Crystal  Space group  System  Functional  Remark  ΔEf [eV/atom]  measured
FeGaO2I2  -  two-dimensional (2D) nanosheet  GGA-PBEsol  -  -1.02  -
perovskite CaPdH3  Pm-3m  -  r²SCAN  -  -0.58  -
Bi2Te3-type indium(III) telluride  -  -  rev-vdW-DF2  doubtful: it includes the strain energy of another functional's geometry  -0.24  In2Te3 (F-43m): formation enthalpy -191.7 kJ/mol
YGa2AlN4  Pm  -  r²SCAN  doubtful: it includes the strain energy of another functional's geometry  -1.08  -
Ba2ZrRuO6  P4/mmm  -  MACE-MPA-0 (machine-learned potential)  -  -2.62  -
Ge2As2Te5  P-3m1  P-3m1 site ordering, fraction of unlike pairs = 0%  MACE-MPA-0 (machine-learned potential)  doubtful: it includes the strain energy of another functional's geometry  -0.05  -
Mn3Cu3HgAl5  P4mm  -  GGA-PBE  doubtful: it includes the strain energy of another functional's geometry  -0.14  -
SiC  P63/mmc  -  SevenNet-l3i5 (machine-learned potential)  -  0.61  SiC (cubic, beta, F-43m): formation enthalpy -65.3 kJ/mol (298.15 K)